Calculated properties

formula & symmetry & theory & energy of formation [eV/atom] \\
\hline
La2Ge2S3OCl2 & Pm & DFT (PBEsol) & -1.6 \\
Be3Hg3Se4Te2 & P3m1 & r²SCAN+SOC & -0.4 \\